Q: What does r²SCAN+U give for K4CuZn3F12 (I4/mmm)?
A: The F 2p orbital occupancy per atom is 5.8 and the occupied F 2p band center relative to the valence band maximum is -3.34 eV.

Task: estimate the r²SCAN result for AgCo3La3 (#176).
Answer: La 5d orbital occupancy per atom 2.4, mean energy of the filled lanthanum 5d states measured from the Fermi level -1.60 eV, La 4f orbital occupancy per atom 0.2, mean energy of the filled lanthanum 4f states measured from the Fermi level -1.38 eV, Co 3d orbital occupancy per atom 7.8 and mean energy of the filled cobalt 3d states measured from the Fermi level -2.10 eV

Q: What does r²SCAN give for Rb6CdO4 (P63mc)?
A: The Rb 4p orbital occupancy per atom is 6.0, the occupied Rb 4p band center relative to the valence band maximum is -10.83 eV, the Cd 4d orbital occupancy per atom is 10, the occupied Cd 4d band center relative to the valence band maximum is -6.52 eV, the O 2p orbital occupancy per atom is 5.4 and the occupied O 2p band center relative to the valence band maximum is -0.49 eV.

Q: What does r²SCAN+rVV10 give for Pb2Np3S8 (C2/m)?
A: The S 3p orbital occupancy per atom is 4.5 and the occupied S 3p band center relative to the valence band maximum is -2.27 eV.

Task: estimate the r²SCAN result for Sc3PTe2 (#15).
Answer: Sc 3d orbital occupancy per atom 1.9, mean energy of the filled scandium 3d states measured from the Fermi level -2.85 eV, P 3p orbital occupancy per atom 4.1, mean energy of the filled phosphorus 3p states measured from the Fermi level -3.52 eV, Te 5s orbital occupancy per atom 1.7 and mean energy of the filled tellurium 5s states measured from the Fermi level -12.60 eV

Q: What does r²SCAN+U give for CrV5P6O24 (#1)?
A: The Cr 3d orbital occupancy per atom is 4.0, the occupied Cr 3d band center relative to the valence band maximum is -3.29 eV, the V 3d orbital occupancy per atom is 3.0, the occupied V 3d band center relative to the valence band maximum is -2.79 eV, the P 3p orbital occupancy per atom is 1.0 and the occupied P 3p band center relative to the valence band maximum is -6.94 eV.

Q: What does r²SCAN give for AuNi4La (#216)?
A: The La 5d orbital occupancy per atom is 2.8, the mean energy of the filled lanthanum 5d states measured from the Fermi level is -2.73 eV, the La 4f orbital occupancy per atom is 0.3, the mean energy of the filled lanthanum 4f states measured from the Fermi level is -1.82 eV, the Ni 3d orbital occupancy per atom is 8.8 and the mean energy of the filled nickel 3d states measured from the Fermi level is -1.44 eV.

Q: What does r²SCAN give for Ni2La3Ge4 (#12)?
A: The La 5d orbital occupancy per atom is 2.1, the mean energy of the filled lanthanum 5d states measured from the Fermi level is -2.22 eV, the La 4f orbital occupancy per atom is 0.2, the mean energy of the filled lanthanum 4f states measured from the Fermi level is -1.45 eV, the Ni 3d orbital occupancy per atom is 8.9 and the mean energy of the filled nickel 3d states measured from the Fermi level is -1.65 eV.

Task: estimate the r²SCAN+U result for NpU2Ba3O9 (#164).
Answer: Ba 5p orbital occupancy per atom 5.9, occupied Ba 5p band center relative to the valence band maximum -14.95 eV, U 6d orbital occupancy per atom 1.5, occupied U 6d band center relative to the valence band maximum -5.74 eV, U 5f orbital occupancy per atom 2.8 and occupied U 5f band center relative to the valence band maximum -1.79 eV

Task: estimate the r²SCAN result for Ga12PtY4 (#229).
Answer: Ga 4p orbital occupancy per atom 2.0 and mean energy of the filled gallium 4p states measured from the Fermi level -3.53 eV

Task: estimate the r²SCAN result for Zr6CCl14 (#64).
Answer: Zr 4d orbital occupancy per atom 2.7, C 2p orbital occupancy per atom 3.2, occupied C 2p band center relative to the valence band maximum -3.32 eV, Cl 3p orbital occupancy per atom 5.4 and occupied Cl 3p band center relative to the valence band maximum -4.17 eV

Task: estimate the r²SCAN+rVV10 result for C12H14N2O6P2Zn (#2).
Answer: N 2p orbital occupancy per atom 3.6, occupied N 2p band center relative to the valence band maximum -4.18 eV, H 1s orbital occupancy per atom 0.7, occupied H 1s band center relative to the valence band maximum -5.62 eV, Zn 3d orbital occupancy per atom 9.9 and occupied Zn 3d band center relative to the valence band maximum -3.76 eV

Q: What does r²SCAN+U give for Ba2HoCu3O6 (P4/mmm)?
A: The O 2p orbital occupancy per atom is 5.2 and the occupied O 2p band center relative to the valence band maximum is -2.70 eV.

Task: estimate the r²SCAN+U result for TaTiO4 (#7).
Answer: Ti 3d orbital occupancy per atom 2.1, occupied Ti 3d band center relative to the valence band maximum -3.28 eV, Ta 5d orbital occupancy per atom 2.3, occupied Ta 5d band center relative to the valence band maximum -6.29 eV, O 2p orbital occupancy per atom 4.9 and occupied O 2p band center relative to the valence band maximum -4.98 eV

Q: What does r²SCAN give for Ga3V2Zr3 (#193)?
A: The Ga 4p orbital occupancy per atom is 2.5 and the mean energy of the filled gallium 4p states measured from the Fermi level is -2.09 eV.

Q: What does r²SCAN+rVV10 give for C4H4ClCuN2S (#2)?
A: The H 1s orbital occupancy per atom is 0.6, the occupied H 1s band center relative to the valence band maximum is -7.63 eV, the S 3p orbital occupancy per atom is 4.4, the occupied S 3p band center relative to the valence band maximum is -3.48 eV, the Cl 3p orbital occupancy per atom is 5.7 and the occupied Cl 3p band center relative to the valence band maximum is -2.86 eV.

Task: estimate the r²SCAN result for TiRh3Sr8O16 (#121).
Answer: Rh 4d orbital occupancy per atom 6.9, mean energy of the filled rhodium 4d states measured from the Fermi level -3.60 eV, Ti 3d orbital occupancy per atom 2.0, mean energy of the filled titanium 3d states measured from the Fermi level -4.10 eV, O 2p orbital occupancy per atom 5.1 and mean energy of the filled oxygen 2p states measured from the Fermi level -3.00 eV

Task: estimate the r²SCAN result for Y4PtSn8 (Pmm2).
Answer: Sn 5p orbital occupancy per atom 2.7 and mean energy of the filled tin 5p states measured from the Fermi level -2.82 eV

Q: What does r²SCAN give for Ga4CuY (#63)?
A: The Ga 4p orbital occupancy per atom is 2.1 and the mean energy of the filled gallium 4p states measured from the Fermi level is -3.91 eV.

Q: What does r²SCAN+U+rVV10 give for Na2MnSnCl6 (R3)?
A: The Mn 3d orbital occupancy per atom is 5.2, the occupied Mn 3d band center relative to the valence band maximum is -3.29 eV, the Sn 5s orbital occupancy per atom is 1.9, the occupied Sn 5s band center relative to the valence band maximum is -4.60 eV, the Sn 5p orbital occupancy per atom is 1.3 and the Cl 3p orbital occupancy per atom is 5.6.

Task: estimate the r²SCAN+rVV10 result for Ba2ScNpS6 (P21/c).
Answer: Ba 5p orbital occupancy per atom 6.0, occupied Ba 5p band center relative to the valence band maximum -12.11 eV, Sc 3d orbital occupancy per atom 1.7, Np 6d orbital occupancy per atom 2.7, Np 5f orbital occupancy per atom 3.9 and occupied Np 5f band center relative to the valence band maximum -1.09 eV

Task: estimate the r²SCAN result for Au7Sn2Ge2 (C2/m).
Answer: Ge 4s orbital occupancy per atom 1.7, mean energy of the filled germanium 4s states measured from the Fermi level -8.43 eV, Ge 4p orbital occupancy per atom 2.8 and mean energy of the filled germanium 4p states measured from the Fermi level -3.98 eV

Q: What does r²SCAN give for Zr3HfCN3 (#221)?
A: The N 2p orbital occupancy per atom is 4.2 and the mean energy of the filled nitrogen 2p states measured from the Fermi level is -5.33 eV.

Q: What does r²SCAN give for ZnPt3Sc3 (#63)?
A: The Sc 3d orbital occupancy per atom is 1.8, the mean energy of the filled scandium 3d states measured from the Fermi level is -2.53 eV, the Pt 5d orbital occupancy per atom is 9.1, the mean energy of the filled platinum 5d states measured from the Fermi level is -3.93 eV, the Zn 3d orbital occupancy per atom is 10 and the mean energy of the filled zinc 3d states measured from the Fermi level is -7.55 eV.